Calculated properties

Task: estimate the PBE+D3(BJ) result for HfZrSe6 [Pm].
Answer: formation energy -1.1 eV/atom

Q: What does DFT-LDA give for HfTi₂ [C2/m, monoclinic]?
A: The formation energy is 0.0 eV/atom.

Task: estimate the MACE-MPA-0 (machine-learned potential) result for In₃AuSn [Cm, monoclinic].
Answer: formation energy -0.1 eV/atom

Task: estimate the PET-OMAD-S (machine-learned potential) result for Si₃Ge₂C₃ [Fmm2, orthorhombic].
Answer: formation energy 0.3 eV/atom